DFT (r2SCAN) run on Mn2Ni6Pt (C2/m) finished: net moment = 1.3 μB per atom
r2SCAN+rVV10 run on CoIr2 (C2/m), (100) slab, 4.7 Å slab finished: net moment = 1.0 μB per atom
DFT-PBEsol run on Co3Nb (R-3m), (0001) slab, 8.2 Å slab finished: net moment = 0.6 μB per atom
DFT-PBEsol run on Co2YZr (P4/mmm), (110) slab, 4.5 Å slab finished: net moment = 0.0 μB per atom
DFT-PBEsol run on Co10CrTi (P1) (remark: doubtful) finished: net moment = 0.8 μB per atom
HISS run on Co2Fe3 (I4/mmm) finished: net moment = 2.5 μB per atom
DFT-PBEsol run on HfRhCoGa (F-43m), (110) surface, 6.5 Å film finished: net moment = 0.0 μB per atom
DFT-PBEsol run on Co5Cu2 (R-3m), (11-20) slab, 4.9 Å slab finished: net moment = 1.2 μB per atom